{"formula": "silver astatide(1 1 0)", "sg": "F-43m", "case": "7.0 Å thick", "xc": "WC", "electron affinity χ [eV]": 3.85}
{"formula": "In2AlAs3", "sg": "P-3m1", "case": "neutral As-site vacancy (V_As) (next to 6 In), pure-element reservoirs, 24-atom supercell", "xc": "mBEEF", "remark": "doubtful: it includes the strain energy of another functional's geometry", "formation energy [eV]": 0.08}
{"formula": "dihafnium nitride(0 1 0)", "sg": "Pnnm", "case": "8.2 Å thick", "xc": "r2SCAN", "WF [eV]": 3.64}
{"formula": "HfCoAl", "sg": "P-62m", "xc": "PET-OMat-S (machine-learned potential)", "min. optical phonon freq. at Γ (imag. as negative) [cm-1]": 98.61}